HNMe2 adsorbed on AlN(10-10), with one F on each top Al and one H on each top N, coverage 1.08 per nm², intact; HSE06-D3//r2SCAN+rVV10 (remark: not checked against measurements); adsorption energy (negative if bound): -0.87 eV
CO on cubic (zinc-blende) ZnS(110) precovered with one H2S per top Zn site, of which one third is dissociated as SH + H, coverage 0.82 per nm², intact; RPBE-D3//r2SCAN+rVV10 (remark: not checked against measurements; the surface is metastable, as it has a lower form); adsorption energy (negative if bound): -0.19 eV